Computed values

Calculations on GeMgS4Zn (I-4) (+2.4% uniaxial strain parallel to [110]) with r2SCAN yield an energy relative to the unstrained cell of 2.509 meV/atom and a uniaxial stress, positive in tension of 1.521 GPa. With r2SCAN, we obtain for SnSiGe2 (P3m1) (+3% biaxial strain in the (0001) plane) an energy relative to the unstrained cell of 20.28 meV/atom and a mean in-plane stress, positive in tension of 4.244 GPa.